Computed values

## amorphous SiO₂ with 4.1 OH/nm², reaction Mo(cht)(CO)3 → Mo(cht)(CO)2* + CO (Mo(cht)(CO)3 = tricarbonyl(cycloheptatriene)molybdenum) at a full inhibitor layer of trimethoxy(propyl)silane (bound by Si(nPr)(OMe)3 + H* → SiC5H13O2* + CH4O; 2.8 per nm²), 10 Pa gas pressure, 1.45 nm² cell
transition-state theory on r2SCAN+rVV10 results
remark: not checked against measurements; a structure isn't fully relaxed; from a constrained structure, not a true saddle; one patch of a glass that a learned potential made; the slab has a lower form; with estimated vibrations
log₁₀ of the Arrhenius prefactor for the surface reaction starting from the adsorbed state, in s⁻¹, at 250 °C: 12.8
log10 of the rate constant from the adsorbed state in s⁻¹ at 250 °C: -32.3

## clean (100) surface of TiN, reaction HfCl4 → HfCl3* + Cl* at a full inhibitor layer of ethanol (bound by EtOH → C2H5O* + ½ H2; 6.7 per nm²), less one molecule per cell,, 10 Pa gas pressure, 1.78 nm² cell
transition-state theory on r2SCAN+rVV10 results
remark: not checked against measurements; from a constrained structure, not a true saddle; the rate leaves out the wait in a deeper state, so may be far too fast; the top may be a constrained point on the way into the layer; with estimated vibrations
log₁₀ of the Arrhenius prefactor for the surface reaction starting from the adsorbed state, in s⁻¹, at 250 °C: 12.1
log10 of the rate constant from the adsorbed state in s⁻¹ at 250 °C: 10.2

## bare Cu(111), reaction Ta(NMe2)5 → C10H29N5Ta* + H* (by C-H scission; Ta(NMe2)5 = pentakis(dimethylamido)tantalum) at a full inhibitor layer of butanethiol (bound by BuSH → C4H9S* + ½ H2; 6.1 per nm²), 1.48 nm² cell, gas at 10 Pa
transition-state theory on r2SCAN+rVV10 results
remark: not checked against measurements; a surface atom is drawn up, over an unknown barrier; from a constrained structure, not a true saddle; with estimated vibrations
log₁₀ of the Arrhenius prefactor for the surface reaction starting from the adsorbed state, in s⁻¹, at 250 °C: 14.1
log10 of the rate constant from the adsorbed state in s⁻¹ at 250 °C: -36.5

## Mo (110), bare, reaction Et2S → C2H5S* + C2H5* (Et2S = diethyl sulfide), 10 Pa gas pressure, 1.12 nm² cell
transition-state theory on r2SCAN+rVV10 results
remark: this method missed its lab check on sticking probabilities; with estimated vibrations
log₁₀ of the Arrhenius prefactor for the surface reaction starting from the adsorbed state, in s⁻¹, at 250 °C: 13.2
log10 of the rate constant from the adsorbed state in s⁻¹ at 250 °C: 6.6

## bare Ru(0001), reaction Ru(C6H6)(chd) → Ru(chd)* + C6H6* (Ru(C6H6)(chd) = (benzene)(1,3-cyclohexadiene)ruthenium), 1.01 nm² cell, gas at 10 Pa
transition-state theory on r2SCAN+rVV10 results
remark: this method missed its lab check on sticking probabilities; a higher saddle may lie on the way; crowded by its periodic images; the adsorbed molecule has a nearly broken bond; the saddle covers only part of the step; with estimated vibrations
log₁₀ of the Arrhenius prefactor for the surface reaction starting from the adsorbed state, in s⁻¹, at 250 °C: 13.9
log10 of the rate constant from the adsorbed state in s⁻¹ at 250 °C: 4.7

## amorphous TiO₂ with 4.1 OH/nm², reaction MoCl5 → MoCl4* + Cl* at a full inhibitor layer of bis(dimethylamino)dimethylsilane (bound by SiMe2(NMe2)2 + H* → SiC4H12N* + C2H7N; 2.0 per nm²), 10 Pa gas pressure, 1.46 nm² cell
transition-state theory on r2SCAN+rVV10 results
remark: not checked against measurements; one patch of a glass that a learned potential made; the adsorbed precursor is ionized, so this holds only at about one per cell; with estimated vibrations
log₁₀ of the Arrhenius prefactor for the surface reaction starting from the adsorbed state, in s⁻¹, at 400 °C: 11.2
log10 of the rate constant from the adsorbed state in s⁻¹ at 400 °C: 9.1

## non-crystalline Al₂O₃ with 7.2 OH nm⁻², on which O-H* + MoOCl₄ → O-MoOCl₃* + HCl has taken place, reaction MoOCl3* + H2 → MoHCl3(OH)*, 10 Pa gas pressure, 1.11 nm² cell
transition-state theory on r2SCAN+rVV10 results
remark: not checked against measurements; one patch of a glass that a learned potential made; the slab has a lower form; with estimated vibrations
log₁₀ of the Arrhenius prefactor for the surface reaction starting from the adsorbed state, in s⁻¹, at 250 °C: 11.1
log10 of the rate constant from the adsorbed state in s⁻¹ at 250 °C: -6.5

## W (110), bare, reaction [C5H4N]* + HfI4 → I* + [C5H4N]HfI3* at a full inhibitor layer of pyridine (bound by pyridine → C5H4N* + ½ H2; 4.7 per nm²), 10 Pa gas pressure, 1.48 nm² cell
transition-state theory on r2SCAN+rVV10 results
remark: not checked against measurements; from a constrained structure, not a true saddle; with estimated vibrations
log₁₀ of the Arrhenius prefactor for the surface reaction starting from the adsorbed state, in s⁻¹, at 250 °C: 12.1
log10 of the rate constant from the adsorbed state in s⁻¹ at 250 °C: -1.8

## Cu₂O(100) with 5.6×10¹⁴ cm⁻² bridging OH (copper native oxide model), reaction O-H* + HfCl4 → O-HfCl3* + HCl at a full inhibitor layer of ethanol (bound by EtOH + OH* → C2H5O* + H2O; 5.6 per nm²), less one molecule per cell,, 10 Pa gas pressure, 1.43 nm² cell
transition-state theory on r2SCAN+rVV10 results
remark: not checked against measurements; with estimated vibrations
log₁₀ of the Arrhenius prefactor for the surface reaction starting from the adsorbed state, in s⁻¹, at 250 °C: 13.1
log10 of the rate constant from the adsorbed state in s⁻¹ at 250 °C: 4.8

## amorphous HfO₂ with 6.7 OH/nm², reaction O-H* + benzaldehyde → O-(benzaldehyde·H)*, 10 Pa gas pressure, 1.19 nm² cell
transition-state theory on r2SCAN+rVV10 results
remark: this method missed its lab check on sticking probabilities; one patch of a glass that a learned potential made; with estimated vibrations
log₁₀ of the Arrhenius prefactor for the surface reaction starting from the adsorbed state, in s⁻¹, at 250 °C: 11.6
log10 of the rate constant from the adsorbed state in s⁻¹ at 250 °C: 1.5

## β-phase Si₃N₄(0001) covered by 6.0 OH and 6.0 NH per nm², reaction O-[C4H12NSi]* + HfCl4 → O-HfCl3* + [C4H12NSi]Cl at a full inhibitor layer of bis(dimethylamino)dimethylsilane (bound by SiMe2(NMe2)2 + H* → SiC4H12N* + C2H7N; 2.0 per nm²), 10 Pa gas pressure, 1.50 nm² cell
transition-state theory on r2SCAN+rVV10 results
remark: not checked against measurements; the slab has a lower form; with estimated vibrations
log₁₀ of the Arrhenius prefactor for the surface reaction starting from the adsorbed state, in s⁻¹, at 250 °C: 13.1
log10 of the rate constant from the adsorbed state in s⁻¹ at 250 °C: -10.4

## Ge(100)-2×1:H, with a single H on every dimer atom, reaction SiH3Me → SiH2Me* + H* (SiH3Me = methylsilane), 10 Pa gas pressure, 1.28 nm² cell
transition-state theory on r2SCAN+rVV10 results
remark: this method missed its lab check on sticking probabilities; with estimated vibrations
log₁₀ of the Arrhenius prefactor for the surface reaction starting from the adsorbed state, in s⁻¹, at 250 °C: 12.7
log10 of the rate constant from the adsorbed state in s⁻¹ at 250 °C: -5.2

## a-MoO₃ with 4.1 OH/nm² (Mo native oxide model), reaction Ru(C6H6)(chd) → Ru(C6H6)* + chd (Ru(C6H6)(chd) = (benzene)(1,3-cyclohexadiene)ruthenium), 10 Pa gas pressure, 1.46 nm² cell
transition-state theory on r2SCAN+rVV10 results
remark: this method missed its lab check on sticking probabilities; a lower path may exist; an upper limit; from a constrained structure, not a true saddle; one patch of a glass that a learned potential made; with estimated vibrations
log₁₀ of the Arrhenius prefactor for the surface reaction starting from the adsorbed state, in s⁻¹, at 250 °C: 12.5
log10 of the rate constant from the adsorbed state in s⁻¹ at 250 °C: -6.4

## Si(100)-2×1:H, with a single H on every dimer atom, reaction HfCp2Cl2 → Hf(C5H5)2Cl* + Cl* (opening one of the surface's Si-Si bonds; HfCp2Cl2 = dichlorobis(cyclopentadienyl)hafnium), 10 Pa gas pressure, 1.18 nm² cell
transition-state theory on r2SCAN+rVV10 results
remark: this method missed its lab check on sticking probabilities; a lower path may exist; the saddle may be that of another motion; with estimated vibrations
log₁₀ of the Arrhenius prefactor for the surface reaction starting from the adsorbed state, in s⁻¹, at 250 °C: 12.1
log10 of the rate constant from the adsorbed state in s⁻¹ at 250 °C: -9.5

## amorphous WO3 with 4.1 OH per nm² (a model of tungsten's native oxide), reaction [C2H3O2]* + HfCl4 → Cl* + [C2H3O2]HfCl3 at a full inhibitor layer of acetic acid (bound by AcOH + OH* → C2H3O2* + H2O; 3.4 per nm²), less one molecule per cell,, 1.46 nm² cell, gas at 10 Pa
transition-state theory on r2SCAN+rVV10 results
remark: not checked against measurements; a structure isn't fully relaxed; from a constrained structure, not a true saddle; one patch of a glass that a learned potential made; with estimated vibrations
log₁₀ of the Arrhenius prefactor for the surface reaction starting from the adsorbed state, in s⁻¹, at 250 °C: 13.1
log10 of the rate constant from the adsorbed state in s⁻¹ at 250 °C: 0.8

## native cobalt oxide, modelled as wurtzite CoO(0001) with 5.7 bridging OH/nm², reaction [C6H5N]H* + Ru(EtCp)2 → [C6H5N]Ru(EtCp)* + EtCpH (Ru(EtCp)2 = bis(ethylcyclopentadienyl)ruthenium) at a full inhibitor layer of aniline (bound by aniline + OH* → C6H6N* + H2O; 3.6 per nm²), 10 Pa gas pressure, 1.40 nm² cell
transition-state theory on r2SCAN+rVV10 results
remark: not checked against measurements; from a constrained structure, not a true saddle; with estimated vibrations
log₁₀ of the Arrhenius prefactor for the surface reaction starting from the adsorbed state, in s⁻¹, at 250 °C: 13.3
log10 of the rate constant from the adsorbed state in s⁻¹ at 250 °C: -39.1